{"formula": "SiCl2SiCl3 adsorbed on Si-terminated hexagonal MoSi2(10-11)", "xc": "r²SCAN+rVV10//rev-vdW-DF2", "remark": "the same calculation in rev-vdW-DF2 missed its lab check", "formation energy (against HCl(g), SiH4(g) and H2(g)) [eV]": -4.98}
{"formula": "CHOH adsorbed on Al-terminated Al3Ta(110)", "xc": "optB88-vdW//rev-vdW-DF2", "remark": "the same calculation in rev-vdW-DF2 missed its lab check", "formation energy (against CH4(g), H2O(g) and H2(g)) [eV]": 1.70}
{"formula": "BH₂ adsorbed on the Ir(211) surface", "xc": "optB88-vdW//rev-vdW-DF2", "remark": "the same calculation in rev-vdW-DF2 missed its lab check; some starts fell apart, so it may be short-lived", "formation energy (against BH3(g) and H2(g)) [eV]": -2.23}
{"formula": "Cu(acac) adsorbed on Al-terminated θ-CuAl2(001)", "case": "acac: acetylacetonate", "xc": "optB88-vdW//rev-vdW-DF2", "remark": "the same calculation in rev-vdW-DF2 missed its lab check; the surface itself rearranges", "formation energy (against Cu(s), CH4(g), H2O(g) and H2(g)) [eV]": 2.75}
{"formula": "C_ad on the N/Ti-terminated (100) facet of TiN", "xc": "rev-vdW-DF2", "remark": "this method missed its lab check", "formation energy (against CH4(g) and H2(g)) [eV]": 3.19}
{"formula": "HCO adsorbed on Si-terminated Mo3Si(110)", "xc": "r²SCAN+rVV10//rev-vdW-DF2", "remark": "the same calculation in rev-vdW-DF2 missed its lab check", "formation energy (against CH4(g), H2O(g) and H2(g)) [eV]": 1.80}
{"formula": "interstitial F in amorphous InGaZnO4", "case": "at a site where it rests at charge -1 as a fluoride ion, with F bonded to In at 2.08 Å, In at 2.15 Å, Fermi level at the conduction band minimum, against ½F2", "xc": "HSE06 (relaxed in HSE06)", "remark": "a learned potential made the glass; not checked against measurements; one site in one model", "formation energy (charge -1) [eV]": -2.91}
{"formula": "CH₃C(C)C(CH)CH₃ adsorbed on the Ru(10-11) surface", "xc": "RPBE//rev-vdW-DF2", "remark": "the same calculation in rev-vdW-DF2 missed its lab check", "formation energy (against CH4(g) and H2(g)) [eV]": 5.64}
{"formula": "atomic H coadsorbed with 6.0 preadsorbed O atoms per nm² on Rh(111)", "case": "1.01 nm² cell", "xc": "optB88-vdW//rev-vdW-DF2", "remark": "the same calculation in rev-vdW-DF2 missed its lab check on clean surfaces", "formation energy (against H2(g)) [eV]": -0.24, "change in adsorption energy from the clean surface (positive if weaker) [eV]": 0.22}
{"formula": "CHCCHC adsorbed on the Co(0001) surface", "xc": "optB88-vdW//rev-vdW-DF2", "remark": "the same calculation in rev-vdW-DF2 missed its lab check", "formation energy (against CH4(g) and H2(g)) [eV]": 4.78}
{"formula": "CH3O adsorbed on Si-terminated TaSi2(10-12)", "xc": "rev-vdW-DF2", "remark": "this method missed its lab check", "formation energy (against CH4(g), H2O(g) and H2(g)) [eV]": -0.21}
{"formula": "AlFI adsorbed on IrAl(110) exposing both Al and Ir atoms", "xc": "rev-vdW-DF2", "remark": "this method missed its lab check; some starts fell apart, so it may be short-lived", "formation energy (against Al(s), HF(g), HI(g) and H2(g)) [eV]": -4.43}
{"formula": "an O vacancy near the interface of amorphous Al2O3 on amorphous SiO2", "case": "5.2 Å into the amorphous Al2O3 from interface 1, at a site bonded to 4 Al, Fermi level at the VBM of amorphous Al2O3, against O2 molecules", "xc": "r2SCAN", "remark": "one site in one model; not converged with the cell's size; not checked against measurements", "formation energy (charge -2) [eV]": 15.53}
{"formula": "CNH adsorbed on CoSi₂(110) exposing both Co and Si atoms", "xc": "rev-vdW-DF2", "remark": "this method missed its lab check", "formation energy (against CH4(g), NH3(g) and H2(g)) [eV]": 2.00}
{"formula": "oxygen interstitial defect in amorphous In-Ga-Zn oxide of metal composition In:Ga:Zn = 1:4:1", "case": "at a site where it rests at charge 0 as a peroxide ion, with O bonded to In at 2.19 Å, In at 2.19 Å, and O bonded to Ga at 1.87 Å, In at 2.27 Å, Fermi level at the conduction band minimum, against ½O2", "xc": "r2SCAN", "remark": "a learned potential made the glass; not checked against measurements, and a related check on crystals missed; a single hole may be bound too weakly; one site in one model; includes a lasting rearrangement of the glass; a lower form of another sort isn't counted", "formation energy (charge -1) [eV]": -0.64}
{"formula": "substitutional N on the O site in amorphous In-Zn-O (In:Zn = 1:1)", "case": "at an O site originally bonded to In at 2.08 Å, In at 2.12 Å, In at 2.15 Å, Fermi level at the conduction band minimum, against ½N2 and ½O2", "xc": "r2SCAN", "remark": "a learned potential made the glass; not checked against measurements, and a related check on crystals missed; a single hole may be bound too weakly; one site in one model; may include the glass's own relaxation", "formation energy (charge 0) [eV]": 4.45}
{"formula": "Mo((CH3)3CNH2)N adsorbed on Mo/N-terminated β-Mo2N(001)", "xc": "RPBE//rev-vdW-DF2", "remark": "the same calculation in rev-vdW-DF2 missed its lab check", "formation energy (against Mo(s), CH4(g), NH3(g) and H2(g)) [eV]": 4.00}
{"formula": "CH₃C(CH)CH₂ adsorbed on the W(110) surface", "xc": "r²SCAN+rVV10//rev-vdW-DF2", "remark": "the same calculation in rev-vdW-DF2 missed its lab check", "formation energy (against CH4(g) and H2(g)) [eV]": 1.78}
{"formula": "SiH₂N(CH₃)₂ adsorbed at the (011) face of PtSi with Si termination (axis convention b < a < c)", "xc": "r²SCAN+rVV10//rev-vdW-DF2", "remark": "the same calculation in rev-vdW-DF2 missed its lab check", "formation energy (against CH4(g), NH3(g), SiH4(g) and H2(g)) [eV]": -0.20}
{"formula": "ring-C6 adsorbed on Si-terminated tetragonal WSi2(112)", "case": "ring-C6: a ring of bare carbon atoms", "xc": "rev-vdW-DF2", "remark": "this method missed its lab check; the surface itself rearranges; a pose that displaces a surface atom is lower", "formation energy (against CH4(g) and H2(g)) [eV]": 11.70}
{"formula": "oxygen interstitial (O_i) in amorphous Ga-Zn oxide with Ga:Zn = 1:5", "case": "at a site where it rests at charge 0 as a peroxide ion, with O bonded to Zn at 1.93 Å, Zn at 1.95 Å, and O bonded to Zn at 1.95 Å, Ga at 1.98 Å, Fermi level at the conduction band minimum, against ½O2", "xc": "r2SCAN", "remark": "a learned potential made the glass; not checked against measurements, and a related check on crystals missed; one site in one model", "formation energy (charge 0) [eV]": 0.70, "formation energy (charge -2) [eV]": -0.92}
{"formula": "vacant Si site near the interface between a pseudomorphic Si₀.₅Ge₀.₅ layer and its Si(001) substrate", "case": "2.0 Å into the Si from interface 1, at a site bonded to 4 Si, Fermi level at the VBM of Si0.5Ge0.5, against Si", "xc": "HISS", "remark": "one site in one model; not checked against measurements", "formation energy (charge -2) [eV]": 5.67}
{"formula": "Mo((CH3)3CN)(N(CH3)2)2 adsorbed on Mo(110) precovered with 9.1 O per nm²", "case": "1.75 nm² cell", "xc": "RPBE//rev-vdW-DF2", "remark": "the same calculation in rev-vdW-DF2 missed its lab check on clean surfaces", "formation energy (against Mo(s), CH4(g), NH3(g) and H2(g)) [eV]": 8.85, "change in adsorption energy from the clean surface (positive if weaker) [eV]": 1.12}
{"formula": "Zn(dmap) adsorbed on Cu(111)", "case": "dmap: 1-dimethylamino-2-propoxide", "xc": "rev-vdW-DF2", "remark": "this method missed its lab check", "formation energy (against Zn(s), CH4(g), H2O(g), NH3(g) and H2(g)) [eV]": 3.33}
{"formula": "O vacancy near the SiO₂/Si₃N₄ interface", "case": "1.5 Å into the amorphous SiO2 from interface 1, at a site bonded to 2 Si, Fermi level at the VBM of amorphous Si3N4, against O2 molecules", "xc": "HSE06", "remark": "one site in one model; includes a wider rearrangement of the stack; not checked against measurements", "formation energy (charge 0) [eV]": 4.88}
{"formula": "CNCNC adsorbed on Ni(111)", "xc": "RPBE//rev-vdW-DF2", "remark": "the same calculation in rev-vdW-DF2 missed its lab check", "formation energy (against CH4(g), NH3(g) and H2(g)) [eV]": 8.45}
{"formula": "interstitial O in amorphous In-Ga-Zn oxide (In:Ga:Zn = 5:1:6)", "case": "at a site where it rests at charge 0 as a peroxide ion, with O bonded to Zn at 1.97 Å, Zn at 1.99 Å, and O bonded to In at 2.15 Å, In at 2.24 Å, Fermi level at the conduction band minimum, against ½O2", "xc": "HISS", "remark": "a learned potential made the glass; not checked against measurements, and a related check on crystals missed; one site in one model", "formation energy (charge 0) [eV]": 0.71, "formation energy (charge -2) [eV]": -0.87}
{"formula": "substitutional F on the O site in amorphous In-Zn-O (In:Zn = 1:2)", "case": "at an O site originally bonded to Zn at 1.86 Å, Zn at 1.90 Å, Zn at 1.90 Å, Fermi level at the conduction band minimum, against ½F2 and ½O2", "xc": "r2SCAN", "remark": "a learned potential made the glass; not checked against measurements; one site in one model", "formation energy (charge +1) [eV]": -1.55}
{"formula": "an interstitial O2 molecule in amorphous In-Ga-Zn oxide (In:Ga:Zn = 3:1:1)", "case": "at a site beside a void where it rests at charge 0 as a triplet O2 molecule, with O bonded to In at 2.59 Å, and O bonded to no metal, Fermi level at the conduction band minimum, against O2 gas", "xc": "HSE06 (relaxed in HSE06)", "remark": "a learned potential made the glass; not checked against measurements, and a related check on crystals missed; without dispersion; one site in one model; includes a lasting rearrangement of the glass", "formation energy (charge -1) [eV]": 0.65, "formation energy (charge -2) [eV]": 0.46}
{"formula": "substitutional N on the O site in amorphous In-Ga-O (In:Ga = 3:1)", "case": "at an O site originally bonded to In at 2.15 Å, In at 2.16 Å, In at 2.17 Å, In at 2.21 Å, Fermi level at the conduction band minimum, against ½N2 and ½O2", "xc": "r2SCAN", "remark": "a learned potential made the glass; not checked against measurements, and a related check on crystals missed; one site in one model; includes a lasting rearrangement of the glass", "formation energy (charge +1) [eV]": 5.92}
{"formula": "Cl on O's site in amorphous In-Ga-Zn oxide (In:Ga:Zn = 1:1:4)", "case": "at an O site originally bonded to Zn at 1.91 Å, Zn at 1.92 Å, In at 2.08 Å, Fermi level at the conduction band minimum, against ½Cl2 and ½O2", "xc": "HISS", "remark": "a learned potential made the glass; not checked against measurements; one site in one model", "formation energy (charge +1) [eV]": 1.18}
{"formula": "F_O in amorphous In-Ga-Zn-O (In:Ga:Zn = 4:2:3)", "case": "mean over sites, Fermi level at the conduction band minimum, against ½F2 and ½O2", "xc": "HSE06", "remark": "a learned potential made the glass; not checked against measurements; some of its traps are shallow in r2SCAN, and may ionise in a larger cell", "formation energy (charge -1) [eV]": 0.53}